Relaxed structures from a DFT study of the reaction O-H* + O-BF2* → (O)2BF* + HF (later ligand exchange; following O-H* + BF3 → O-BF2* + HF; the grafted B is bonded to one O and one OH of the surface) on amorphous SiO2 with 4.1 OH per nm²

They can include metastable forms, forms that only their symmetry keeps from distorting, and reference structures, such as a clean host or a free molecule. Many lattices were held, and may come from another functional. Learned potentials proposed many of the starting structures, and made any amorphous part.

A slab (1 B, 2 F, 11 H, 60 O and 29 Si atoms), relaxed in r2SCAN+rVV10 with the first 34 atoms held:
103
Lattice="12.0481 0 0 -0.1842 12.0409 0 0 0 25" pbc="T T F"
H 6.495 8.504 6
H 1.397 2.37 6.221
H 5.891 4.253 6.189
H 11.44 11.547 6.235
O 0.269 11.591 6.618
O 0.771 2.226 6.933
O 8.161 3.645 7.092
H 10.633 4.226 7.212
Si 6.606 3.958 7.436
Si 6.571 8.685 7.449
Si 0.771 0.764 7.654
O 7.192 10.182 7.744
H 2.94 4.14 7.884
Si 9.444 3.98 8.027
O 5.941 2.668 8.148
O 7.549 7.546 8.092
O 5.076 8.57 8.086
O 2.237 0.405 8.21
O 6.488 5.182 8.481
O 9.145 0.083 8.704
O 11.695 0.874 8.784
O 9.067 5.368 8.81
O 3.884 10.753 8.875
O 9.703 2.679 8.951
Si 7.654 6.183 8.968
Si 7.948 10.878 9.001
Si 3.326 0.06 9.347
Si 10.2 1.178 9.301
Si 4.285 9.267 9.312
O 8.806 9.659 9.647
O 2.968 8.441 9.835
O 6.863 11.426 10.101
O 5.329 9.28 10.562
O 2.308 11.819 10.685
Si 3.008 4.295 9.33
O 2.994 5.891 9.468
O 4.472 1.166 9.662
Si 5.362 2.52 9.667
O 4.383 3.754 9.987
O 1.805 3.577 10.147
O 7.337 6.417 10.543
Si 2.839 7.022 10.579
O 6.532 2.639 10.801
O 10.354 1.095 10.901
Si 9.199 9.488 11.216
O 1.399 6.797 11.293
O 10.686 10.01 11.482
O 11.739 3.273 11.561
O 4.128 7.03 11.581
Si 1.308 3.309 11.67
O 9.011 7.974 11.731
Si 7.107 11.497 11.707
O 9.055 3.189 11.763
Si 10.461 2.36 11.917
Si 4.957 8.402 11.911
O 7.973 0.87 12.012
Si 7.623 2.442 11.986
Si 7.665 7.097 11.963
Si 2.014 0.286 12.141
O 8.173 10.364 12.105
O 1.967 1.918 12.222
O 0.332 11.8 12.357
O 6.405 7.989 12.49
O 1.714 4.573 12.632
O 5.866 11.36 12.74
Si 1.172 6.111 12.756
Si 11.449 10.571 12.792
O 3.98 9.262 12.861
O 7.97 6.075 13.184
O 0.265 9.312 13.312
O 2.759 11.62 13.268
O 10.717 1.81 13.404
O 11.708 6.118 13.361
O 7.15 2.765 13.504
O 1.956 7.159 13.735
O 10.398 11.195 13.878
Si 3.358 10.275 13.964
Si 1.155 8.449 14.364
Si 5.927 11.329 14.394
Si 10.317 0.662 14.464
Si 8.2 6.476 14.741
H 8.024 10.658 14.747
O 8.735 0.864 14.756
Si 7.425 1.84 14.835
Si 11.338 6.438 14.942
O 2.274 9.49 14.883
O 7.125 10.338 14.897
O 4.558 10.703 14.943
O 6.208 0.789 14.967
O 9.751 6.711 15.025
H 7.196 8.556 15.076
O 7.241 7.61 15.317
O 0.098 7.787 15.4
F 9.555 3.72 15.492
O 7.679 5.171 15.675
O 11.21 0.751 15.803
O 11.799 5.247 15.92
H 11.171 4.517 15.987
O 7.494 2.789 16.125
H 6.851 5.353 16.142
B 8.412 3.823 16.303
H 11.131 1.526 16.364
F 8.706 4.152 17.577

A slab (1 B, 2 F, 11 H, 60 O and 29 Si atoms), relaxed in r2SCAN+rVV10 with the first 34 atoms held:
103
Lattice="12.0481 0 0 -0.1842 12.0409 0 0 0 25" pbc="T T F"
H 6.495 8.504 6
H 1.397 2.37 6.221
H 5.891 4.253 6.189
H 11.44 11.547 6.236
O 0.269 11.59 6.618
O 0.771 2.226 6.933
O 8.161 3.645 7.092
H 10.634 4.226 7.212
Si 6.606 3.958 7.436
Si 6.571 8.685 7.449
Si 0.771 0.764 7.654
O 7.192 10.182 7.744
H 2.94 4.14 7.884
Si 9.444 3.98 8.027
O 5.941 2.668 8.148
O 7.549 7.546 8.092
O 5.076 8.57 8.086
O 2.237 0.405 8.21
O 6.488 5.182 8.481
O 9.145 0.083 8.704
O 11.695 0.874 8.784
O 9.067 5.368 8.81
O 3.884 10.753 8.875
O 9.703 2.679 8.951
Si 7.654 6.183 8.968
Si 7.948 10.878 9
Si 3.326 0.06 9.346
Si 10.2 1.178 9.301
Si 4.285 9.267 9.312
O 8.806 9.659 9.647
O 2.968 8.441 9.835
O 6.863 11.426 10.101
O 5.329 9.28 10.562
O 2.308 11.819 10.685
Si 2.997 4.291 9.331
O 2.977 5.886 9.468
O 4.476 1.165 9.664
Si 5.36 2.524 9.674
O 4.375 3.755 9.987
O 1.796 3.563 10.146
O 7.318 6.448 10.525
Si 2.841 7.021 10.581
O 6.509 2.653 10.843
O 10.323 1.079 10.904
Si 9.223 9.497 11.207
O 1.406 6.796 11.305
O 10.715 10.009 11.461
O 11.734 3.235 11.574
O 4.144 7.019 11.565
Si 1.306 3.291 11.673
O 9.021 7.987 11.716
Si 7.099 11.47 11.71
O 9.042 3.169 11.79
Si 10.45 2.332 11.932
Si 7.664 7.129 11.937
Si 4.953 8.399 11.91
Si 7.607 2.434 12.021
Si 2.026 0.277 12.148
O 7.908 0.861 12.061
O 8.215 10.386 12.101
O 1.979 1.909 12.226
O 0.343 11.794 12.362
O 6.409 8.01 12.491
O 1.708 4.559 12.627
O 5.868 11.258 12.738
Si 1.171 6.097 12.762
O 3.944 9.235 12.846
Si 11.477 10.546 12.782
O 7.983 6.061 13.099
O 0.291 9.279 13.276
O 2.77 11.605 13.273
O 10.684 1.777 13.419
O 11.702 6.102 13.355
O 7.2 2.755 13.587
O 1.956 7.129 13.754
O 10.437 11.15 13.887
Si 3.344 10.245 13.965
Si 1.149 8.423 14.365
Si 5.938 11.221 14.392
Si 10.337 0.608 14.48
H 7.47 4.247 14.497
Si 8.206 6.332 14.69
H 8.026 10.525 14.747
O 8.747 0.76 14.767
O 6.213 0.696 14.935
Si 7.444 1.723 14.891
Si 11.321 6.417 14.937
O 2.255 9.475 14.889
O 7.122 10.227 14.909
O 4.557 10.63 14.944
O 9.73 6.685 15.015
O 7.832 4.796 15.235
H 7.174 8.305 15.225
O 7.177 7.343 15.362
O 0.07 7.777 15.385
O 11.227 0.736 15.813
O 11.775 5.221 15.904
F 9.674 3.481 16.06
H 11.115 4.541 16.102
O 7.493 2.646 16.191
H 11.105 1.521 16.355
B 8.325 3.759 16.402
F 8.219 4.421 17.56

A slab (1 B, 2 F, 11 H, 60 O and 29 Si atoms), relaxed in r2SCAN+rVV10 with the first 34 atoms held:
103
Lattice="12.0481 0 0 -0.1842 12.0409 0 0 0 25" pbc="T T F"
H 6.495 8.504 6
H 1.397 2.37 6.221
H 5.891 4.253 6.189
H 11.44 11.547 6.236
O 0.269 11.59 6.618
O 0.771 2.226 6.933
O 8.161 3.645 7.092
H 10.634 4.226 7.212
Si 6.606 3.958 7.436
Si 6.571 8.685 7.449
Si 0.771 0.764 7.654
O 7.192 10.182 7.744
H 2.94 4.14 7.884
Si 9.444 3.98 8.027
O 5.941 2.668 8.148
O 7.549 7.546 8.092
O 5.076 8.57 8.086
O 2.237 0.405 8.21
O 6.488 5.182 8.481
O 9.145 0.083 8.704
O 11.695 0.874 8.784
O 9.067 5.368 8.81
O 3.884 10.753 8.875
O 9.703 2.679 8.951
Si 7.654 6.183 8.968
Si 7.948 10.878 9
Si 3.326 0.06 9.346
Si 10.2 1.178 9.301
Si 4.285 9.267 9.312
O 8.806 9.659 9.647
O 2.968 8.441 9.835
O 6.863 11.426 10.101
O 5.329 9.28 10.562
O 2.308 11.819 10.685
Si 3.002 4.291 9.332
O 2.992 5.887 9.471
O 4.477 1.163 9.662
Si 5.362 2.519 9.673
O 4.378 3.75 9.989
O 1.796 3.572 10.147
O 7.295 6.461 10.519
Si 2.847 7.021 10.583
O 6.518 2.642 10.835
O 10.324 1.075 10.903
Si 9.227 9.492 11.205
O 1.411 6.79 11.304
O 10.72 9.991 11.462
O 11.734 3.234 11.577
O 4.145 7.028 11.573
Si 1.305 3.293 11.673
O 9.02 7.975 11.702
Si 7.099 11.453 11.718
O 9.049 3.157 11.803
Si 10.46 2.317 11.943
Si 7.65 7.146 11.925
Si 4.948 8.412 11.916
Si 7.613 2.415 12.012
Si 2.017 0.279 12.143
O 7.908 0.846 12.069
O 8.211 10.368 12.093
O 1.974 1.91 12.222
O 0.341 11.783 12.345
O 6.405 8.025 12.509
O 1.713 4.557 12.63
Si 1.184 6.097 12.764
Si 11.473 10.541 12.785
O 5.871 11.242 12.752
O 3.94 9.247 12.851
O 7.955 6.059 13.073
O 0.288 9.271 13.286
O 2.76 11.617 13.272
O 10.703 1.761 13.425
O 11.72 6.099 13.37
O 7.205 2.761 13.576
O 1.972 7.134 13.75
O 10.445 11.153 13.883
Si 3.339 10.265 13.966
H 7.955 4.007 14.282
Si 1.163 8.426 14.365
Si 5.944 11.222 14.412
Si 10.329 0.592 14.494
Si 8.315 6.182 14.635
O 8.763 0.842 14.798
O 6.211 0.706 14.934
Si 7.432 1.736 14.9
Si 11.314 6.451 14.934
O 9.737 6.839 14.941
O 2.26 9.481 14.892
O 8.415 4.555 14.987
H 7.09 9.381 14.961
O 7.171 10.342 14.971
O 4.537 10.662 14.95
O 7.139 6.956 15.421
O 0.114 7.765 15.407
O 11.224 0.726 15.827
O 11.65 5.234 15.92
O 7.459 2.707 16.172
H 10.992 4.569 16.17
H 11.023 1.465 16.41
B 8.348 3.764 16.409
H 7.075 6.816 16.373
F 9.677 3.372 16.619
F 7.952 4.714 17.302

A slab (1 B, 2 F, 11 H, 60 O and 29 Si atoms), relaxed in r2SCAN+rVV10 with the first 34 atoms held:
103
Lattice="12.0481 0 0 -0.1842 12.0409 0 0 0 25" pbc="T T F"
H 6.495 8.504 6
H 1.397 2.37 6.221
H 5.891 4.253 6.189
H 11.44 11.547 6.236
O 0.269 11.59 6.618
O 0.771 2.226 6.933
O 8.161 3.645 7.092
H 10.634 4.226 7.212
Si 6.606 3.958 7.436
Si 6.571 8.685 7.449
Si 0.771 0.764 7.654
O 7.192 10.182 7.744
H 2.94 4.14 7.884
Si 9.444 3.98 8.027
O 5.941 2.668 8.148
O 7.549 7.546 8.092
O 5.076 8.57 8.086
O 2.237 0.405 8.21
O 6.488 5.182 8.481
O 9.145 0.083 8.704
O 11.695 0.874 8.784
O 9.067 5.368 8.81
O 3.884 10.753 8.875
O 9.703 2.679 8.951
Si 7.654 6.183 8.968
Si 7.948 10.878 9
Si 3.326 0.06 9.346
Si 10.2 1.178 9.301
Si 4.285 9.267 9.312
O 8.806 9.659 9.647
O 2.968 8.441 9.835
O 6.863 11.426 10.101
O 5.329 9.28 10.562
O 2.308 11.819 10.685
Si 3.016 4.297 9.334
O 2.997 5.892 9.479
O 4.475 1.165 9.664
Si 5.366 2.517 9.663
O 4.391 3.752 9.992
O 1.815 3.582 10.156
O 7.335 6.407 10.545
Si 2.833 7.026 10.589
O 6.571 2.64 10.766
O 10.341 1.076 10.897
Si 9.203 9.476 11.215
O 1.396 6.796 11.307
O 10.692 9.99 11.482
O 11.746 3.257 11.553
O 4.12 7.039 11.592
Si 1.318 3.31 11.678
O 9.014 7.958 11.714
Si 7.108 11.479 11.717
Si 10.516 2.297 11.94
O 9.094 3.166 11.869
Si 4.954 8.409 11.912
O 7.982 0.859 12.011
Si 7.618 2.417 11.977
Si 7.664 7.097 11.966
Si 2.011 0.282 12.141
O 8.17 10.343 12.096
O 1.969 1.916 12.224
O 0.333 11.785 12.338
O 6.399 7.985 12.487
O 1.703 4.576 12.645
Si 1.172 6.12 12.779
Si 11.449 10.56 12.793
O 5.883 11.364 12.768
O 3.998 9.273 12.876
O 7.959 6.077 13.19
H 9.299 4.04 13.345
O 0.293 9.315 13.305
O 2.762 11.628 13.268
O 10.824 1.726 13.397
O 11.715 6.133 13.398
O 7.1 2.792 13.463
O 1.974 7.164 13.747
O 10.397 11.173 13.874
Si 3.379 10.299 13.973
F 9.629 4.129 14.235
Si 1.174 8.462 14.37
Si 5.974 11.353 14.433
Si 10.321 0.625 14.48
O 8.785 1.048 14.755
Si 7.416 1.901 14.812
Si 8.192 6.472 14.764
O 2.3 9.498 14.89
H 7.341 9.588 14.933
O 6.228 0.835 14.979
Si 11.291 6.499 14.957
O 9.723 6.88 15.004
O 7.246 10.555 14.982
O 4.572 10.743 14.951
O 7.327 7.79 15.192
H 6.401 7.629 15.402
O 0.119 7.811 15.41
O 7.638 5.263 15.684
O 11.201 0.685 15.831
O 11.663 5.3 15.967
O 7.475 2.924 16.057
B 8.103 4.11 16.207
H 10.939 4.78 16.329
H 11.103 1.443 16.412
F 9.2 4.143 16.989

A slab (1 B, 1 F, 10 H, 60 O and 29 Si atoms), relaxed in r2SCAN+rVV10 with the first 34 atoms held:
101
Lattice="12.0481 0 0 -0.1842 12.0409 0 0 0 25" pbc="T T F"
H 6.495 8.504 6
H 1.397 2.37 6.221
H 5.891 4.253 6.189
H 11.44 11.547 6.236
O 0.269 11.59 6.618
O 0.771 2.226 6.933
O 8.161 3.645 7.092
H 10.634 4.226 7.212
Si 6.606 3.958 7.436
Si 6.571 8.685 7.449
Si 0.771 0.764 7.654
O 7.192 10.182 7.744
H 2.94 4.14 7.884
Si 9.444 3.98 8.027
O 5.941 2.668 8.148
O 7.549 7.546 8.092
O 5.076 8.57 8.086
O 2.237 0.405 8.21
O 6.488 5.182 8.481
O 9.145 0.083 8.704
O 11.695 0.874 8.784
O 9.067 5.368 8.81
O 3.884 10.753 8.875
O 9.703 2.679 8.951
Si 7.654 6.183 8.968
Si 7.948 10.878 9
Si 3.326 0.06 9.346
Si 10.2 1.178 9.301
Si 4.285 9.267 9.312
O 8.806 9.659 9.647
O 2.968 8.441 9.835
O 6.863 11.426 10.101
O 5.329 9.28 10.562
O 2.308 11.819 10.685
Si 3.015 4.295 9.33
O 3 5.89 9.469
O 4.472 1.165 9.661
Si 5.364 2.517 9.669
O 4.389 3.753 9.989
O 1.812 3.575 10.147
O 7.32 6.434 10.529
Si 2.847 7.022 10.58
O 6.529 2.619 10.811
O 10.349 1.095 10.902
Si 9.2 9.478 11.214
O 1.405 6.793 11.292
O 11.735 3.28 11.539
O 10.683 10.009 11.489
O 4.134 7.03 11.582
Si 1.305 3.306 11.665
O 9.013 7.966 11.719
Si 7.106 11.49 11.706
O 9.044 3.183 11.769
Si 10.458 2.368 11.907
Si 4.966 8.4 11.915
O 7.971 0.859 12.045
Si 7.616 2.432 12.003
Si 7.666 7.088 11.959
Si 2.011 0.28 12.143
O 8.176 10.358 12.106
O 1.955 1.914 12.222
O 0.33 11.794 12.369
O 6.414 7.993 12.495
O 1.708 4.568 12.634
O 5.865 11.333 12.733
Si 1.172 6.108 12.753
Si 11.432 10.575 12.803
O 3.98 9.255 12.863
O 7.967 6.025 13.125
O 11.702 6.104 13.345
O 0.237 9.315 13.34
O 2.761 11.615 13.269
O 10.73 1.835 13.397
O 7.139 2.753 13.522
O 1.944 7.161 13.736
O 10.367 11.216 13.873
Si 3.364 10.272 13.966
Si 1.15 8.45 14.372
Si 5.955 11.273 14.386
Si 10.351 0.689 14.469
H 8.007 10.38 14.483
Si 8.222 6.302 14.714
O 8.805 0.979 14.853
Si 7.427 1.84 14.852
Si 11.255 6.499 14.876
O 9.708 6.932 14.877
O 2.273 9.489 14.885
O 7.128 10.247 14.859
O 4.565 10.698 14.945
O 6.269 0.727 14.965
H 7.069 8.204 15.197
O 8.175 4.852 15.414
O 7.122 7.256 15.39
O 0.098 7.774 15.41
O 11.33 0.771 15.751
O 11.538 5.193 15.8
H 11.482 1.631 16.15
O 7.364 2.775 16.169
B 7.646 4.084 16.387
H 11.621 5.34 16.746
F 7.432 4.575 17.599

A slab (1 B, 1 F, 10 H, 60 O and 29 Si atoms), relaxed in r2SCAN+rVV10 with the first 34 atoms held:
101
Lattice="12.0481 0 0 -0.1842 12.0409 0 0 0 25" pbc="T T F"
H 6.495 8.504 6
H 1.397 2.37 6.221
H 5.891 4.253 6.189
H 11.44 11.547 6.236
O 0.269 11.59 6.618
O 0.771 2.226 6.933
O 8.161 3.645 7.092
H 10.634 4.226 7.212
Si 6.606 3.958 7.436
Si 6.571 8.685 7.449
Si 0.771 0.764 7.654
O 7.192 10.182 7.744
H 2.94 4.14 7.884
Si 9.444 3.98 8.027
O 5.941 2.668 8.148
O 7.549 7.546 8.092
O 5.076 8.57 8.086
O 2.237 0.405 8.21
O 6.488 5.182 8.481
O 9.145 0.083 8.704
O 11.695 0.874 8.784
O 9.067 5.368 8.81
O 3.884 10.753 8.875
O 9.703 2.679 8.951
Si 7.654 6.183 8.968
Si 7.948 10.878 9
Si 3.326 0.06 9.346
Si 10.2 1.178 9.301
Si 4.285 9.267 9.312
O 8.806 9.659 9.647
O 2.968 8.441 9.835
O 6.863 11.426 10.101
O 5.329 9.28 10.562
O 2.308 11.819 10.685
Si 3.012 4.295 9.331
O 2.994 5.889 9.475
O 4.472 1.166 9.663
Si 5.365 2.519 9.671
O 4.387 3.755 9.988
O 1.812 3.569 10.148
O 7.316 6.432 10.528
Si 2.845 7.024 10.585
O 6.527 2.635 10.817
O 10.359 1.094 10.9
Si 9.201 9.477 11.213
O 1.407 6.794 11.305
O 10.695 9.986 11.477
O 11.739 3.276 11.553
O 4.133 7.036 11.586
Si 1.309 3.301 11.669
O 9.011 7.964 11.714
Si 7.114 11.495 11.708
O 9.056 3.188 11.77
Si 10.463 2.361 11.911
Si 4.965 8.405 11.917
O 7.985 0.867 12.009
Si 7.626 2.437 11.996
Si 7.66 7.094 11.953
Si 2.012 0.276 12.142
O 8.185 10.365 12.105
O 1.955 1.908 12.227
O 0.334 11.778 12.355
O 6.416 8.006 12.489
O 1.716 4.56 12.637
Si 1.178 6.099 12.763
Si 11.46 10.54 12.785
O 5.883 11.369 12.756
O 3.99 9.265 12.871
O 7.951 6.038 13.128
O 0.276 9.284 13.311
O 2.753 11.611 13.273
O 10.727 1.813 13.4
O 11.707 6.094 13.354
O 7.173 2.737 13.529
O 1.96 7.136 13.752
O 10.409 11.166 13.872
Si 3.362 10.272 13.973
Si 10.361 0.638 14.447
Si 1.162 8.429 14.375
Si 5.946 11.309 14.411
H 8.016 10.497 14.642
Si 8.181 6.37 14.711
O 8.788 0.847 14.766
Si 7.476 1.81 14.844
Si 11.225 6.5 14.871
O 9.686 6.965 14.869
O 2.278 9.476 14.891
O 7.111 10.278 14.897
O 6.263 0.763 15.011
O 4.554 10.723 14.952
H 7.09 8.325 15.15
O 7.109 7.376 15.347
O 0.091 7.761 15.401
O 8.021 4.955 15.45
O 11.297 0.746 15.758
O 11.434 5.174 15.786
H 11.446 1.611 16.148
O 7.642 2.739 16.154
B 8.143 3.985 16.359
H 11.156 5.221 16.705
F 8.795 4.212 17.502

A slab (1 B, 1 F, 10 H, 60 O and 29 Si atoms), relaxed in r2SCAN+rVV10 with the first 34 atoms held:
101
Lattice="12.0481 0 0 -0.1842 12.0409 0 0 0 25" pbc="T T F"
H 6.495 8.504 6
H 1.397 2.37 6.221
H 5.891 4.253 6.189
H 11.44 11.547 6.236
O 0.269 11.59 6.618
O 0.771 2.226 6.933
O 8.161 3.645 7.092
H 10.634 4.226 7.212
Si 6.606 3.958 7.436
Si 6.571 8.685 7.449
Si 0.771 0.764 7.654
O 7.192 10.182 7.744
H 2.94 4.14 7.884
Si 9.444 3.98 8.027
O 5.941 2.668 8.148
O 7.549 7.546 8.092
O 5.076 8.57 8.086
O 2.237 0.405 8.21
O 6.488 5.182 8.481
O 9.145 0.083 8.704
O 11.695 0.874 8.784
O 9.067 5.368 8.81
O 3.884 10.753 8.875
O 9.703 2.679 8.951
Si 7.654 6.183 8.968
Si 7.948 10.878 9
Si 3.326 0.06 9.346
Si 10.2 1.178 9.301
Si 4.285 9.267 9.312
O 8.806 9.659 9.647
O 2.968 8.441 9.835
O 6.863 11.426 10.101
O 5.329 9.28 10.562
O 2.308 11.819 10.685
Si 3.018 4.297 9.328
O 3.015 5.892 9.461
O 4.473 1.163 9.66
Si 5.364 2.515 9.668
O 4.387 3.75 9.991
O 1.81 3.585 10.146
O 7.321 6.433 10.53
Si 2.85 7.02 10.575
O 6.531 2.617 10.806
O 10.348 1.096 10.903
Si 9.196 9.476 11.215
O 1.405 6.786 11.275
O 11.734 3.28 11.539
O 10.677 10.014 11.492
O 4.134 7.03 11.581
Si 1.305 3.312 11.664
O 9.009 7.966 11.722
Si 7.103 11.491 11.705
O 9.043 3.183 11.77
Si 10.457 2.371 11.906
Si 4.963 8.4 11.915
O 7.97 0.858 12.046
Si 7.613 2.432 12
Si 7.662 7.085 11.962
Si 2.01 0.284 12.141
O 8.171 10.358 12.109
O 1.957 1.918 12.215
O 0.325 11.802 12.366
O 6.411 7.992 12.496
O 1.702 4.573 12.634
Si 1.168 6.116 12.743
O 5.858 11.334 12.726
Si 11.428 10.584 12.803
O 3.976 9.257 12.861
O 7.96 6.02 13.128
O 11.699 6.127 13.329
O 2.753 11.616 13.269
O 10.727 1.851 13.404
O 0.228 9.328 13.352
O 7.129 2.755 13.516
O 1.946 7.175 13.715
O 10.363 11.231 13.876
Si 3.358 10.271 13.965
Si 1.147 8.449 14.37
H 7.976 10.337 14.385
Si 5.948 11.272 14.379
Si 10.336 0.709 14.47
Si 8.228 6.303 14.717
O 7.13 10.251 14.843
O 8.788 0.984 14.851
Si 7.408 1.844 14.851
Si 11.261 6.495 14.883
O 9.714 6.93 14.862
O 2.265 9.495 14.886
O 4.56 10.695 14.943
O 6.257 0.725 14.959
H 7.064 8.199 15.205
O 8.208 4.851 15.428
O 7.125 7.251 15.392
O 0.105 7.767 15.409
O 11.314 0.95 15.734
H 11.226 4.393 15.704
O 11.583 5.267 15.879
O 7.317 2.794 16.151
B 7.505 4.127 16.332
H 11.386 0.282 16.418
F 7.017 4.688 17.424

A slab (1 B, 1 F, 10 H, 60 O and 29 Si atoms), relaxed in r2SCAN+rVV10 with the first 34 atoms held:
101
Lattice="12.0481 0 0 -0.1842 12.0409 0 0 0 25" pbc="T T F"
H 6.495 8.504 6
H 1.397 2.37 6.221
H 5.891 4.253 6.189
H 11.44 11.547 6.236
O 0.269 11.59 6.618
O 0.771 2.226 6.933
O 8.161 3.645 7.092
H 10.634 4.226 7.212
Si 6.606 3.958 7.436
Si 6.571 8.685 7.449
Si 0.771 0.764 7.654
O 7.192 10.182 7.744
H 2.94 4.14 7.884
Si 9.444 3.98 8.027
O 5.941 2.668 8.148
O 7.549 7.546 8.092
O 5.076 8.57 8.086
O 2.237 0.405 8.21
O 6.488 5.182 8.481
O 9.145 0.083 8.704
O 11.695 0.874 8.784
O 9.067 5.368 8.81
O 3.884 10.753 8.875
O 9.703 2.679 8.951
Si 7.654 6.183 8.968
Si 7.948 10.878 9
Si 3.326 0.06 9.346
Si 10.2 1.178 9.301
Si 4.285 9.267 9.312
O 8.806 9.659 9.647
O 2.968 8.441 9.835
O 6.863 11.426 10.101
O 5.329 9.28 10.562
O 2.308 11.819 10.685
Si 3.017 4.296 9.329
O 3.01 5.891 9.466
O 4.472 1.164 9.66
Si 5.365 2.515 9.669
O 4.388 3.751 9.99
O 1.811 3.582 10.146
O 7.32 6.435 10.53
Si 2.849 7.021 10.578
O 6.529 2.617 10.811
O 10.345 1.094 10.902
Si 9.198 9.478 11.215
O 1.404 6.789 11.283
O 11.734 3.277 11.535
O 10.68 10.012 11.492
O 4.133 7.031 11.583
Si 1.303 3.308 11.663
O 9.012 7.965 11.72
Si 7.105 11.488 11.707
O 9.042 3.183 11.766
Si 10.455 2.369 11.906
Si 4.964 8.401 11.915
Si 7.614 2.432 12.003
Si 7.663 7.089 11.96
Si 2.009 0.282 12.141
O 7.967 0.858 12.052
O 8.173 10.357 12.106
O 1.956 1.916 12.219
O 0.326 11.799 12.367
O 6.412 7.994 12.496
O 1.702 4.569 12.634
Si 1.166 6.11 12.746
O 5.861 11.328 12.73
Si 11.427 10.583 12.805
O 3.976 9.256 12.861
O 7.96 6.025 13.126
O 11.695 6.112 13.334
O 0.232 9.323 13.345
O 2.755 11.616 13.27
O 10.724 1.84 13.398
O 7.137 2.758 13.52
O 1.937 7.164 13.728
O 10.362 11.226 13.873
Si 3.36 10.272 13.965
Si 1.146 8.452 14.369
Si 5.951 11.271 14.383
Si 10.346 0.698 14.474
H 8.012 10.399 14.512
Si 8.214 6.301 14.716
O 8.803 0.993 14.865
Si 7.419 1.845 14.852
Si 11.258 6.495 14.873
O 9.709 6.91 14.881
O 2.272 9.487 14.885
O 7.125 10.249 14.862
O 4.562 10.696 14.944
O 6.265 0.728 14.956
H 7.073 8.216 15.186
O 8.151 4.854 15.422
O 7.125 7.27 15.387
O 0.096 7.773 15.408
O 11.328 0.773 15.753
O 11.559 5.195 15.801
H 11.448 1.623 16.183
O 7.326 2.781 16.166
B 7.565 4.1 16.373
H 11.819 5.367 16.709
F 7.243 4.615 17.551

A slab (1 B, 1 F, 10 H, 60 O and 29 Si atoms), relaxed in r2SCAN+rVV10 with the first 34 atoms held:
101
Lattice="12.0481 0 0 -0.1842 12.0409 0 0 0 25" pbc="T T F"
H 6.495 8.504 6
H 1.397 2.37 6.221
H 5.891 4.253 6.189
H 11.44 11.547 6.236
O 0.269 11.59 6.618
O 0.771 2.226 6.933
O 8.161 3.645 7.092
H 10.634 4.226 7.212
Si 6.606 3.958 7.436
Si 6.571 8.685 7.449
Si 0.771 0.764 7.654
O 7.192 10.182 7.744
H 2.94 4.14 7.884
Si 9.444 3.98 8.027
O 5.941 2.668 8.148
O 7.549 7.546 8.092
O 5.076 8.57 8.086
O 2.237 0.405 8.21
O 6.488 5.182 8.481
O 9.145 0.083 8.704
O 11.695 0.874 8.784
O 9.067 5.368 8.81
O 3.884 10.753 8.875
O 9.703 2.679 8.951
Si 7.654 6.183 8.968
Si 7.948 10.878 9
Si 3.326 0.06 9.346
Si 10.2 1.178 9.301
Si 4.285 9.267 9.312
O 8.806 9.659 9.647
O 2.968 8.441 9.835
O 6.863 11.426 10.101
O 5.329 9.28 10.562
O 2.308 11.819 10.685
Si 3.013 4.292 9.331
O 2.99 5.888 9.474
O 4.471 1.167 9.662
Si 5.366 2.518 9.669
O 4.388 3.755 9.988
O 1.812 3.57 10.148
O 7.311 6.427 10.532
Si 2.836 7.023 10.58
O 6.536 2.636 10.804
O 10.349 1.085 10.901
Si 9.201 9.477 11.213
O 1.396 6.798 11.299
O 11.735 3.273 11.543
O 10.697 9.973 11.48
O 4.121 7.034 11.586
Si 1.303 3.301 11.666
O 9.005 7.959 11.714
Si 7.108 11.483 11.719
O 9.06 3.176 11.778
Si 10.468 2.348 11.918
Si 4.951 8.408 11.91
O 7.959 0.864 12.037
Si 7.622 2.437 11.994
Si 7.655 7.098 11.951
Si 2.005 0.277 12.139
O 8.178 10.352 12.095
O 1.951 1.91 12.225
O 0.332 11.772 12.34
O 6.393 7.984 12.498
O 1.707 4.566 12.632
Si 1.173 6.105 12.757
Si 11.443 10.552 12.791
O 5.879 11.328 12.767
O 3.983 9.256 12.878
O 7.946 6.047 13.143
O 0.259 9.295 13.333
O 2.749 11.616 13.27
O 10.757 1.802 13.398
O 11.706 6.103 13.361
O 7.149 2.786 13.511
O 1.957 7.144 13.746
O 10.396 11.19 13.858
Si 3.363 10.285 13.972
Si 1.159 8.438 14.375
Si 5.966 11.317 14.429
Si 10.341 0.645 14.459
Si 8.2 6.405 14.706
O 8.801 0.987 14.794
Si 7.442 1.855 14.83
Si 11.252 6.486 14.891
O 9.703 6.934 14.92
O 2.285 9.476 14.891
H 7.278 9.518 14.946
O 6.242 0.796 14.976
O 7.215 10.485 14.987
O 4.554 10.727 14.951
H 6.307 7.469 15.222
O 7.256 7.626 15.237
O 0.11 7.751 15.415
O 7.859 5.075 15.538
O 11.288 0.721 15.767
O 11.468 5.154 15.789
O 7.534 2.817 16.132
H 11.349 1.556 16.236
B 8.123 4.016 16.32
H 11.055 5.118 16.657
F 8.992 4.153 17.33
